Formula & Symmetry & System & Theory & Result \\
\hline
titanium platinum indium antimonide Ti₂Pt₂InSb & I4̄2d & - & hybrid DFT (HSE06) & onset of strong absorption (10 per μm) 2.014 eV; reflectance at 589 nm 51.13 %; refractive index at 589 nm 5.897; extinction coefficient at 589 nm 0.832; refractive index at 193 nm 1.974; extinction coefficient at 193 nm 2.466 \\
Mo2S3Se & P-6m2 & neutral S vacancy (site 3 of 3), 36-atom cell & r²SCAN+rVV10 & mean outward shift of the defect site's first shell of neighbours -0.003 Å; largest shift of a host atom 0.095 Å \\